Task: estimate the r2SCAN result for an interstitial Mo atom in inverse spinel zinc orthostannate in P4<sub>1</sub>22.
Answer: shortest Mo–O bond length, q = +6 1.81 Å and shortest Mo–O bond length, q = +5 1.91 Å